DFT results

Q: What does LDA give for ordered Ga0.75Al0.25As0.5Sb0.5 (R3m)?
A: The mean atomic volume is 25.1 A^3/atom.